BEEF-vdW gives orthorhombic LaV2B6 (Immm, No. 71) (compare: mixture) a BEEF-vdW formation energy of -0.646 eV/atom, a BEEF-vdW ensemble spread in E_form of 0.080 eV/atom, an ensemble error estimate for the energy with respect to the mixture of competing phases of 22 meV per atom and an ensemble probability of stability against decomposition into its competing phases of 2 %.
BEEF-vdW predicts that rhombohedral HfTi2B6 (R-3m, No. 166) (compare: mixture) has a BEEF-vdW formation energy of -1.019 eV/atom, a BEEF-vdW ensemble spread in E_form of 0.099 eV/atom, an ensemble error estimate for the energy with respect to the mixture of competing phases of 8 meV per atom and an ensemble probability of stability against decomposition into its competing phases of 0.00 %.